Se4TeV in P-1, two-dimensional structure, 1 layer
functional: rVV10
remark: doubtful: the gap is so narrow that the bands may be crossed or inverted
calculated band gap: 0.14 eV

AgCrPd2 in P4/mmm
functional: HISS
calculated band gap: 0.00 eV

Y2ScNiZn2 in P2/m
functional: v2-sregTM
calculated band gap: 0.00 eV

Ag2Cu5(11-20) surface in R-3m, 6.7 Å film
functional: LDA
calculated band gap: 0.00 eV

Cr8Mo, (101) surface slab, about 8 Å thick ({310} on the underlying cubic axes), with V for the outermost Cr
functional: PBEsol
calculated band gap: 0.00 eV

Ni3PdAu2Zn2 in Fmmm
functional: PBEsol
calculated band gap: 0.00 eV

CdGeO3 (cadmium metagermanate) in C2/c, (001)-oriented surface, 10.5 Å film
functional: N12-SX
calculated band gap: 3.03 eV

FMnSe in P3m1, two-dimensional structure, 4 layers
functional: HSE06
calculated band gap: 0.00 eV

Pd4TaV3 in I4mm
functional: PBEsol
calculated band gap: 0.00 eV

S3Se3TiZr2 in Cm, two-dimensional structure, 2 layers
functional: r²SCAN+rVV10+SOC
calculated band gap: 0.38 eV

InLa6Zn(100) surface in I4/mmm, 13.2 Å film
functional: HSE06
calculated band gap: 0.00 eV

AlSiSrZn2(100) surface in I4mm, 10.6 Å film
functional: HSE12s
calculated band gap: 0.00 eV